Calculated properties

r2SCAN+rVV10 run on zinc hafnium fluoride ZnHfF6 in No. 148 finished: density = 5.59 g/cm³, energy above competing phases = 29 meV/atom, cohesive energy = 5.24 eV/atom
PBE run on intermetallic AcPd2In3 in No. 63 finished: density = 9.17 g/cm³, energy above competing phases = 52 meV/atom, cohesive energy = 3.56 eV/atom, states at Fermi level = 0.50 per eV per atom
r2SCAN run on Hf2ON2 in No. 45 finished: density = 10.50 g/cm³, energy above competing phases = -13 meV/atom, cohesive energy = 7.50 eV/atom
r2SCAN run on BaPd3Ga2 in P6/mmm finished: density = 8.56 g/cm³, energy above competing phases = -53 meV/atom, cohesive energy = 4.11 eV/atom, states at Fermi level = 0.22 per eV per atom
r2SCAN+rVV10 run on GaOBr in No. 59 finished: density = 5.23 g/cm³, energy above competing phases = 54 meV/atom, cohesive energy = 4.00 eV/atom
rev-vdW-DF2 run on potassium calcium copper chloride KCa2CuCl6 in No. 146 finished: density = 2.46 g/cm³, energy above competing phases = 73 meV/atom
r2SCAN run on nickel bismuth antimonide Ni3Bi2Sb2 in No. 164 finished: density = 9.67 g/cm³, cohesive energy = 3.51 eV/atom, states at Fermi level = 0.475 per eV per atom
r2SCAN run on TbTh2Al6 in Cmmm finished: density = 6.28 g/cm³, states at Fermi level = 0.331 per eV per atom
r2SCAN run on intermetallic Pd2CuAg7 in No. 6 finished: density = 10.57 g/cm³, energy above competing phases = 37 meV/atom, cohesive energy = 3.25 eV/atom, states at Fermi level = 0.28 per eV per atom
r2SCAN+rVV10 run on Ba2ScIn3O8 in P21/c finished: density = 6.78 g/cm³, energy above competing phases = 20 meV/atom, cohesive energy = 5.39 eV/atom
PBE run on intermetallic LaCu2In in No. 225 finished: density = 7.69 g/cm³, energy above competing phases = 45 meV/atom, cohesive energy = 3.68 eV/atom, states at Fermi level = 0.40 per eV per atom
r2SCAN run on L12 Al3Sc in No. 221 finished: density = 3.06 g/cm³, energy above competing phases = -83 meV/atom, cohesive energy = 4.18 eV/atom, states at Fermi level = 0.30 per eV per atom [observed: density 3.032 g/cm³ (X-ray density)]
r2SCAN run on lanthanum cobalt silicide LaCoSi2 in No. 63 finished: density = 5.88 g/cm³, energy above competing phases = 26 meV/atom, cohesive energy = 5.18 eV/atom, states at Fermi level = 0.49 per eV per atom
r2SCAN run on rubidium hafnium fluoride Rb2HfF6 in No. 164 finished: density = 4.99 g/cm³, energy above competing phases = -21 meV/atom, cohesive energy = 5.16 eV/atom
r2SCAN run on barium magnesium gallium carbide BaMgGa2C6 in No. 160 finished: density = 4.28 g/cm³, cohesive energy = 5.64 eV/atom, states at Fermi level = 0.224 per eV per atom
r2SCAN+rVV10 run on LiGaSi in F-43m finished: density = 3.49 g/cm³, energy above competing phases = 12 meV/atom, cohesive energy = 3.39 eV/atom
r2SCAN run on pabstite (SnBaSi3O9) finished: density = 4.12 g/cm³, energy above competing phases = -28 meV/atom, cohesive energy = 6.10 eV/atom
r2SCAN run on Zr3Ni2 in Cmmm finished: density = 7.16 g/cm³, energy above competing phases = 88 meV/atom, cohesive energy = 5.55 eV/atom, states at Fermi level = 0.86 per eV per atom
r2SCAN+rVV10 run on GaZnAsI in No. 164 finished: density = 5.17 g/cm³, energy above competing phases = 81 meV/atom, cohesive energy = 2.70 eV/atom
PBE run on CsLaRu4As4 in P4/mmm finished: density = 7.27 g/cm³, energy above competing phases = -8 meV/atom, cohesive energy = 4.97 eV/atom, states at Fermi level = 0.44 per eV per atom
r2SCAN run on thallium copper selenide TlCu3Se2 in No. 160 finished: density = 7.46 g/cm³, energy above competing phases = 80 meV/atom, cohesive energy = 3.32 eV/atom
r2SCAN+rVV10 run on defect chalcopyrite Ga2ZnS4 finished: density = 3.84 g/cm³, energy above competing phases = -32 meV/atom, cohesive energy = 3.76 eV/atom [observed: density 3.8 g/cm³ (defect chalcopyrite, structure uncertain)]
PBEsol run on Li2SiO3 in No. 39 finished: density = 2.47 g/cm³ [observed: Li2SiO3 (Cmc21): density 2.52 g/cm³]
r2SCAN run on rhodium iridium tin boride RhIr2SnB in No. 127 finished: density = 14.36 g/cm³, cohesive energy = 6.02 eV/atom, states at Fermi level = 0.356 per eV per atom